Computed values

Formula  Symmetry  Case  Method  Specific surface energy [J/m2]
(0001)-oriented 1T-palladium ditelluride surface  -  -  r2SCAN  0.18
potassium tetraselenoantimonate (K3SbSe4)  #161  (11-20) facet  r2SCAN  0.23